Simulation summary

| crystal | case | method | remark | coating-induced spin moment change of the ferromagnetic slab [μB per molecule] |
|---|---|---|---|---|
| adsorbate-free Ni(111) surface | ordered monolayer of the amine C6H7N (R-NH2 → RNH2*, R = phenyl), surface density 3.85 molecules per nm², 2 in each cell | r2SCAN+rVV10 on rev-vdW-DF2 geometries | not checked against measurements; uncertain by about 0.2 μB | -0.4 |
| adsorbate-free Co(0001) surface | ordered monolayer of the thiol C12H10S (R-SH → RS* + ½ H2, R = biphenyl-4-yl), surface density 3.17 molecules per nm², 1 in each cell | r2SCAN+rVV10 on rev-vdW-DF2 geometries | not checked against measurements; uncertain by about 0.2 μB | 0.2 |